First-principles data

At the r²SCAN level, Ba2Sb3AsBi2 [P1] shows a highest zone-centre vibration of the computed cell of 192.2 cm⁻¹ and an energy of mixing from BaAs2Bi and BaSb2Bi in the C2/m structure of 3.271 meV/atom.

At the r²SCAN level, C<sub>3</sub>F<sub>3</sub>La<sub>2</sub>O<sub>9</sub>Y [Amm2] shows a highest zone-centre vibration of the computed cell of 1476 cm⁻¹.

At the PET-OMat-S (machine-learned potential) level, intermetallic MnPb<sub>2</sub> [I4/mcm] (fixed MnSn<sub>2</sub> cell) shows a highest zone-centre vibration of the computed cell of 218.4 cm⁻¹.

At the r2SCAN+D3(BJ) level, CaThI2Br4 [C2] shows a highest zone-centre vibration of the computed cell of 208.8 cm⁻¹ and an energy of mixing from CaThI6 and CaThBr6 in the C2/m structure of -1.576 meV/atom.